Calculated properties

compound	symmetry	case	functional	remark	result
Ta2VO6	P-31m	neutral V interstitial, 27-atom cell, from the pure elements	HSE	doubtful: it includes the strain energy of another functional's geometry	formation energy 0.2 eV
Pd₂Co₁₂RhCu	Imm2, no. 44	-	GGA-PBEsol	-	density 9.998 g/cm³; mean distance to the nearest neighbour 2.454 Å; lattice constant a 5.070 Å; lattice constant b 8.109 Å; lattice constant c 8.778 Å; mean distance from Rh to its 12 nearest neighbours 2.541 Å
Mg3Hf2ZrN6	C2/m	-	GGA-PBEsol	-	shear modulus (Hill average) 138.4 GPa; Young's modulus (Hill average) 335.5 GPa; energy of mixing from MgHfN2 and MgZrN2 in the R-3m structure 0.966 meV/atom; Poisson's ratio (Hill average) 0.212; longitudinal speed of sound in a polycrystal 7.096 km/s; transverse speed of sound in a polycrystal 4.289 km/s
MgBa₃Ge₂(1 0 0) surface	Ibam, no. 72	11.5 Å film	HISS	-	calculated band gap 0.0 eV
Cu₂Nb(1 0 0) surface	I4/mmm, no. 139	6.8 Å film	HSE	doubtful: it includes the strain energy of another functional's geometry	surface energy 2.1 J/m²
PbTe (lead(II) telluride)	P6₃/mmc, no. 194	(112̄0) surface plane, 6.7 Å film	r²SCAN	-	mean distance to the nearest neighbour 3.182 Å; distance between the film's outermost nuclei 4.282 Å; shortest distance between two atoms 3.151 Å
MoNbTa₂Se₈	P6̄m2, no. 187	bismuth-on-tantalum substitution, 25% Bi	r2SCAN+rVV10	-	density of states within about 0.4 eV of the Fermi level 0.509 states/eV per atom
Cu₂Au₃Zr₃	P6̄2m, no. 189	-	GGA-PBEsol	-	density of states within about 0.2 eV of the Fermi level 1.005 states/eV per atom; shear modulus (Hill average) 48.53 GPa; Young's modulus (Hill average) 131.3 GPa; elastic constant C11 226.4 GPa; elastic constant C12 99.00 GPa; elastic constant C13 132.7 GPa
AuCsS₂	P4/mbm, no. 127	-	GGA-PBEsol	-	elastic constant C33 110.2 GPa; elastic constant C44 11.73 GPa; highest zone-centre vibration of the computed cell 328.6 cm⁻¹; Poisson's ratio (Hill average) 0.288; longitudinal speed of sound in a polycrystal 2.726 km/s; transverse speed of sound in a polycrystal 1.488 km/s
InCu₂Hf(1 1 0) surface	Fm3̄m, no. 225	8.9 Å film	GGA-PBEsol	-	surface energy 1.7 J/m²
Sr2CuO3	Immm	Re substituting for Sr, 1 in 10	HSE	-	density of states within about 0.4 eV of the Fermi level 0.003 states/eV per atom
Al₂Cu₃Pt₂(112̄0) surface	R3m, no. 160	4.1 Å film	BEEF-vdW	-	work function 4.9 eV
B20 AlPd	-	niobium-on-aluminum substitution, 1 in 16	GGA-PBEsol	-	density of states within about 0.4 eV of the Fermi level 0.219 states/eV per atom
CoRhHfSc(1 1 0) surface	F4̄3m, no. 216	11.2 Å film	HSE	doubtful: it includes the strain energy of another functional's geometry	surface energy 1.9 J/m²
Rh₅VTi₆	C2/m, no. 12	gold-on-rhodium substitution (next to 4 Rh, 8 Ti and 2 V), 1 in 15	HSE12s	-	density of states within about 0.4 eV of the Fermi level 0.587 states/eV per atom
InCaCsBr₆	P312, no. 149	-	HSE	-	mean electron effective mass 0.70 electron masses